Compound & Symmetry & Theory & Result \\
\hline
TeS & P3221 & r2SCAN & optical dielectric constant 10.33 \\
Tl2TeBr6 & Fm-3m & r2SCAN & optical dielectric constant 5.11 \\
double perovskite Ba2ScNbO6 & - & r2SCAN & optical dielectric constant 4.76; lowest Γ-point optical vibrational wavenumber 109 cm^-1; highest phonon frequency at Γ with the non-analytical term correction 794 cm^-1; average polar-mode frequency ⟨ω⟩ 167 cm^-1 \\
LiTlO2 & I41/amd & r2SCAN & optical dielectric constant 5.93; minimum optical vibrational frequency 45 cm^-1; highest phonon frequency at Γ with the non-analytical term correction 552 cm^-1; frequency of Li vibrating in phase with its periodic images 242 cm^-1 \\